When CuClF2 (P-1) is calculated with r2SCAN+rVV10, the mean electron effective mass is 15.00 electron masses.